{"compound": "ClIMg", "space_group": "No. 11", "method": "r2SCAN+rVV10", "m*_h,b [m₀]": 0.27, "hole eff. mass (c direction) [m₀]": 2.9}
{"compound": "Cl₈Cu₂TeTl", "space_group": "No. 2", "method": "r2SCAN+rVV10", "effective hole mass m_h parallel to [111̄] [m₀]": 0.54, "effective mass of holes in a direction inclined at 18° to [11̄1] [m₀]": 7.5, "effective mass of holes in a direction inclined at 14° to [011] [m₀]": 17}
{"compound": "FeO₅PaTl", "space_group": "No. 2", "method": "r2SCAN+U", "m*_h,b [m₀]": 2.4, "effective mass of holes at 10° to the bc-plane normal [m₀]": 16, "effective hole mass along a direction tilted 10° from the normal to the a–b plane [m₀]": 42}
{"compound": "AlCdGaSSe₃", "space_group": "No. 1", "method": "r2SCAN+rVV10", "effective mass of holes in a direction inclined at 10° to [011] [m₀]": 0.52, "effective mass of holes in a direction inclined at 20° to [110] [m₀]": 1.4, "effective mass of holes in a direction inclined at 11° to [11̄1] [m₀]": 5.5}
{"compound": "Dy₂HoRb₃S₆", "space_group": "No. 12", "method": "r2SCAN+rVV10", "m*_h,b [m₀]": 0.64, "hole effective mass along the a axis [m₀]": 0.64, "effective hole mass along the ab-plane normal [m₀]": 4.5}
{"compound": "Br₃CsRb₂", "space_group": "No. 164", "method": "r2SCAN+rVV10", "effective mass of holes in the a–b plane [m₀]": 3.3, "hole eff. mass (c direction) [m₀]": 3.9}
{"compound": "C₁₄H₁₃NO₄", "space_group": "No. 7", "method": "r2SCAN+rVV10", "m*_h,b [m₀]": 2.8, "effective hole mass along a direction tilted 3° from the c axis [m₀]": 4.5, "effective mass of holes at 3° to the bc-plane normal [m₀]": 26}
{"compound": "Br₃CaCs₂I", "space_group": "No. 71", "method": "r2SCAN+rVV10", "m*_h,b [m₀]": 2.4, "hole effective mass along the a axis [m₀]": 16, "hole eff. mass (c direction) [m₀]": 34}